Computed values

| Formula | Space group | System | Method | Remark | Minimum principal component of the elastic dipole tensor, charge state +2, Fermi level at the valence band maximum (positive for expansion) [eV] | Elastic dipole tensor, middle principal component, q = +2, E_F at VBM, positive if the defect expands the lattice [eV] | Largest principal elastic dipole component, q = +2, Fermi level referenced to and set at the VBM (positive sign for lattice dilation) [eV] |
|---|---|---|---|---|---|---|---|
| bixbyite In₂O₃ | Ia3̄, #206 | point defect N_O, lowest formation energy configuration for each q | HSE06 | the supercell may bias an open shell's anisotropy; not checked against measurements | 2.8 | 8.7 | 10.8 |